First-principles data

With rev-vdW-DF2//r2SCAN+rVV10, we obtain for the reaction MoCl5 → MoCl4* + Cl* at a full inhibitor layer of acetic acid (bound by AcOH + OH* → C2H3O2* + H2O; 4.5 per nm²), less one molecule per cell, on m-ZrO$_{2}$(-111) hydroxylated with 4.5 bridging OH nm⁻² (simulation cell cross-section 1.33 nm²) (remark: not checked against measurements) a final-state energy with products adsorbed, relative to reactants at infinite separation of -0.51 eV.